Simulation summary

Cu4ScInAl2S4Se4 in #5, under biaxial strain of +1% in the (100) plane by r2SCAN => volume per atom 21.5 Å³/atom